Simulation summary

compound	symmetry	method	calculated largest energy gap near the Fermi level [eV]	calculated gap between the highest occupied and lowest unoccupied levels [eV]
YScGe2O7	C2	DSH	7.720	7.720